Computed values

MoSi<sub>2</sub> [I4/mmm, tetragonal], decohesion at a (001) layer of oxygen atoms substituting for silicon, C11b structure, 2.44 O per nm² or 1 per 4 primitive cells of the plane, neutral cell, cut between atomic planes 1.33 Å apart, with Si outermost on both sides by RPBE on rescaled r2SCAN geometries (remark: not checked against measurements) -> change in the relaxed work of separation per O atom (its segregation energy from the crystal to the new surface, negative if it embrittles) -4.55 eV, relative change in the relaxed work of separation (from the pure crystal's) -40.2 %, relaxed work of separation (both faces together) 2.60 J/m²